Simulation summary

crystal, case, theory, remark, smallest bonded Hf–O distance [Å], longest Hf–O bond length [Å], Hf–N(ads) bond length [Å]
hydroxylated monoclinic HfO2(001) surface (7.6 bridging OH/nm²), "surface Hf atom (bonded to 6 O, and to N of the adsorbate; 1.0 Å below the adsorbate-free surface's top heavy atom) beside intact adsorbed HfCp(NMe2)3, coverage 0.95 × 10¹⁴ cm⁻²", r²SCAN+rVV10, "partly dissociated, with a bond stretched by over 18%; at best metastable, as a reacted form is lower", 2.02, 2.29, 2.34